Calculations on neutral interstitial Au in Au$_{4}$In$_{7}$Bi [#215] (periodic cell with 24 atoms) with HSE yield a density of electronic states g(E) within roughly 0.4 eV on either side of the Fermi level of 0.305 states/eV per atom.

Calculations on a Sb atom occupying a Ti lattice site (15-fold site) in Mn5Si3-type pentatitanium trisilicide (1-in-20 replacement) with GGA-PBEsol yield a density of electronic states g(E) within roughly 0.4 eV on either side of the Fermi level of 0.775 states/eV per atom.

Calculations on BaPdGa$_{6}$ [#123] with DFT-LDA yield a density of electronic states g(E) within roughly 0.4 eV on either side of the Fermi level of 0.331 states/eV per atom.

Calculations on a Cu atom occupying a Pd lattice site in LuPd$_{2}$Si$_{2}$ [#139] (1-in-10 replacement) with GGA-PBEsol yield a density of electronic states g(E) within roughly 0.4 eV on either side of the Fermi level of 0.455 states/eV per atom.

With r²SCAN, we obtain for a Sn atom occupying a Si lattice site in MgLaRhSi$_{2}$ [#119] (1-in-10 replacement) a density of electronic states g(E) within roughly 0.4 eV on either side of the Fermi level of 0.466 states/eV per atom.

With BEEF-vdW, we obtain for ZrTaW$_{14}$ [#65] a density of electronic states g(E) within roughly 0.4 eV on either side of the Fermi level of 0.417 states/eV per atom.

Calculations on an As atom occupying a Te lattice site (3-fold site) in Rb$_{2}$Cu$_{2}$HfTe$_{4}$ [#12] (doped with 12.5% arsenic) with r²SCAN (remark: doubtful) yield a density of electronic states g(E) within roughly 0.4 eV on either side of the Fermi level of 0.226 states/eV per atom.

With HSE, we obtain for NbRhNi$_{2}$ [#59] a density of electronic states g(E) within roughly 0.4 eV on either side of the Fermi level of 0.360 states/eV per atom.

With GGA-PBEsol, we obtain for neutral interstitial Th in ThPt$_{4}$Ge$_{12}$ [#204] (periodic cell with 34 atoms) a density of electronic states g(E) within roughly 0.4 eV on either side of the Fermi level of 0.363 states/eV per atom.

Calculations on a substitutional Al dopant in bcc elemental iron (1-in-32 replacement) with GGA-PBEsol yield a density of electronic states g(E) within roughly 0.4 eV on either side of the Fermi level of 0.924 states/eV per atom, a spin polarization near the Fermi level of 32.11 %, a net spin magnetisation per cell of 64.22 μ_B and a largest single-site spin moment (m$_{max}$) of 2.178 μ_B.

With GGA-PBEsol, we obtain for a neutral C-on-N antisite (site 3 of 3) in Ti$_{2}$Nb$_{2}$CN$_{3}$ [#99] (periodic cell with 32 atoms) a density of electronic states g(E) within roughly 0.4 eV on either side of the Fermi level of 0.411 states/eV per atom.

Calculations on Y$_{6}$Rh$_{5}$Cu [#65] with r2SCAN+SOC yield a density of electronic states g(E) within roughly 0.4 eV on either side of the Fermi level of 0.510 states/eV per atom.

With HSE, we obtain for Sn substituting for Al (site 3 of 3) in BaSc4Al5 [P4/mmm] (1 in 20) a density of electronic states g(E) within roughly 0.4 eV on either side of the Fermi level of 0.457 states/eV per atom.

Calculations on the neutral Co vacancy (7-fold site) in Co$_{9}$Se$_{8}$ [#139] (periodic cell with 34 atoms) with r²SCAN yield a density of electronic states g(E) within roughly 0.4 eV on either side of the Fermi level of 0.547 states/eV per atom.

With HSE03, we obtain for neutral interstitial O in Nb$_{10}$Mo [#12] (periodic cell with 33 atoms) a density of electronic states g(E) within roughly 0.4 eV on either side of the Fermi level of 0.980 states/eV per atom.

Calculations on an Al atom occupying an In lattice site in Ba$_{4}$ZnIn$_{2}$ [#139] (1-in-8 replacement) with HSE12s yield a density of electronic states g(E) within roughly 0.4 eV on either side of the Fermi level of 0.849 states/eV per atom.

Calculations on a neutral Ga-on-Pt antisite (site 2 of 4) in Hf2Pt9Ga [P4/mmm] (24-atom cell) with GGA-PBEsol yield a density of electronic states g(E) within roughly 0.4 eV on either side of the Fermi level of 0.291 states/eV per atom.

Calculations on Au substituting for Ni in RuNi2Ga3 [P4/mmm] (1 in 8) with DFT-LDA yield a density of electronic states g(E) within roughly 0.4 eV on either side of the Fermi level of 0.443 states/eV per atom.

Calculations on a Cd atom occupying a Mg lattice site (13-fold site) in Mg$_{2}$Hf$_{2}$Pt$_{3}$ [#160] (1-in-8 replacement) with r2SCAN-L yield a density of electronic states g(E) within roughly 0.4 eV on either side of the Fermi level of 0.396 states/eV per atom.

With r²SCAN, we obtain for a Mg atom occupying a Pd lattice site in PdNiGe [#129] (1-in-8 replacement) a density of electronic states g(E) within roughly 0.4 eV on either side of the Fermi level of 0.371 states/eV per atom.

Calculations on CrCu3Se4 [P-43m] with GGA-PBEsol yield a density of electronic states g(E) within roughly 0.4 eV on either side of the Fermi level of 0.332 states/eV per atom, a spin polarization near the Fermi level of 92.30 % and a largest single-site spin moment (m$_{max}$) of 1.251 μ_B.

With HSE, we obtain for a Gd atom occupying a La lattice site in La$_{3}$Pt$_{2}$CuIn$_{3}$ [#157] (1-in-9 replacement) a density of electronic states g(E) within roughly 0.4 eV on either side of the Fermi level of 0.432 states/eV per atom, a spin polarization near the Fermi level of -0.97 %, a net spin magnetisation per cell of 7.153 μ_B and a largest single-site spin moment (m$_{max}$) of 7.129 μ_B.

With GGA-PBEsol, we obtain for a Ga atom occupying a Mg lattice site in MgNi$_{2}$O$_{4}$ [#141] (1-in-4 replacement) a density of electronic states g(E) within roughly 0.4 eV on either side of the Fermi level of 0.494 states/eV per atom, a spin polarization near the Fermi level of 90.98 %, a net spin magnetisation per cell of 8.999 μ_B and a largest single-site spin moment (m$_{max}$) of 0.868 μ_B.

With rVV10, we obtain for Fe$_{2}$Te [#164] (remark: doubtful: it relaxed to a cell whose proportions differ from the given one's by over 8%) a density of electronic states g(E) within roughly 0.4 eV on either side of the Fermi level of 0.937 states/eV per atom, a spin polarization near the Fermi level of -21.61 % and a largest single-site spin moment (m$_{max}$) of 2.214 μ_B.

With MS-PBEl, we obtain for Mo6BiSe8 [R-3] a density of electronic states g(E) within roughly 0.4 eV on either side of the Fermi level of 0.388 states/eV per atom.

With r2SCAN+D3(BJ)+SOC, we obtain for a P atom occupying an As lattice site in rock-salt indium monoarsenide (1-in-16 replacement) a density of electronic states g(E) within roughly 0.4 eV on either side of the Fermi level of 0.509 states/eV per atom.

Calculations on Sn$_{5}$Ge$_{6}$Si$_{5}$ [#156] with HISS yield a density of electronic states g(E) within roughly 0.4 eV on either side of the Fermi level of 0.071 states/eV per atom.

Calculations on Sc$_{15}$Mo$_{3}$N$_{17}$F [#1] with DFT-LDA yield a density of electronic states g(E) within roughly 0.4 eV on either side of the Fermi level of 0.332 states/eV per atom.

Calculations on the neutral Pt vacancy in Sc$_{3}$Pt$_{2}$Zn$_{9}$ [#12] (periodic cell with 28 atoms) with BEEF-vdW yield a density of electronic states g(E) within roughly 0.4 eV on either side of the Fermi level of 0.564 states/eV per atom.

Calculations on a neutral Ni vacancy (next to 4 Cu and 8 Ni) in Ni3Cu [Imm2] (36-atom cell) with GGA-PBEsol yield a density of electronic states g(E) within roughly 0.4 eV on either side of the Fermi level of 1.439 states/eV per atom, a spin polarization near the Fermi level of -51.82 %, a net spin magnetisation per cell of 12.96 μ_B and a largest single-site spin moment (m$_{max}$) of 0.571 μ_B.

With r²SCAN, we obtain for a neutral Zn-on-Si antisite (next to 1 Si and 2 Zn) in Y$_{3}$Zn$_{2}$Si$_{4}$ [#12] (periodic cell with 27 atoms) a density of electronic states g(E) within roughly 0.4 eV on either side of the Fermi level of 0.331 states/eV per atom.

With r²SCAN, we obtain for Mn2CoSn [F-43m] (remark: doubtful: the run may have ended in a false, metastable or unconverged electronic or spin state) a density of electronic states g(E) within roughly 0.4 eV on either side of the Fermi level of 0.412 states/eV per atom, a spin polarization near the Fermi level of -14.06 % and a largest single-site spin moment (m$_{max}$) of 3.921 μ_B.